Simulation summary

Formula & Symmetry & Case & Functional & Remark & Surface energy [J/m²] \\
\hline
BCuSc & Cmcm, #63 & (100) surface, 5.1-Å-thick slab & r²SCAN+D3(BJ)-ATM & - & 2.57 \\
Tl5F3Br2 & C2/m & (010) surface, 6.4 Å film & r2SCAN & - & 0.15 \\
Co$_{2}$Sc & P6$_{3}$/mmc, #194 & (10$\bar{1}$0) surface, 12.4-Å-thick slab & HSE06 & doubtful: it includes the strain energy of another functional's geometry & 1.57 \\
Co$_{2}$Sn$_{3}$Y$_{3}$ & C2/m, #12 & (010) surface, 10.8-Å-thick slab & PBEsol & - & 1.59 \\
GePdPt & P3m1, #156 & (11$\bar{2}$0) surface, 4.1-Å-thick slab & SevenNet-l3i5 (machine-learned potential) & - & 1.11 \\
Bi$_{3}$Mg$_{8}$Pt$_{2}$ & Cmmm, #65 & (110) surface, 15.3-Å-thick slab & PET-OMat-S (machine-learned potential) & - & 0.55 \\
Ag$_{4}$PdZn$_{5}$ & P4/mmm, #123 & (101) surface, 12.1-Å-thick slab & mBEEF & doubtful: it includes the strain energy of another functional's geometry & 1.04 \\
KNa$_{2}$P & Fm$\bar{3}$m, #225 & (110) surface, 5.1-Å-thick slab & LDA & doubtful: it includes the strain energy of another functional's geometry & 0.41 \\
AuGaZr & P6$_{3}$mc, #186 & (11$\bar{2}$0) surface, 8.7-Å-thick slab & r2SCAN & - & 1.88 \\
YbSn3 & Pm-3m & (111) surface, 10.7 Å film & LDA (VWN) & doubtful: it includes the strain energy of another functional's geometry & 0.67 \\
GeNi$_{3}$Pd$_{2}$Si$_{3}$ & Amm2, #38 & (010) surface, 21.5-Å-thick slab & PBEsol & - & 1.78 \\
Cu$_{8}$Sn & I4/mmm, #139 & (001) surface, 7.4-Å-thick slab & HISS & doubtful: it includes the strain energy of another functional's geometry & 1.21 \\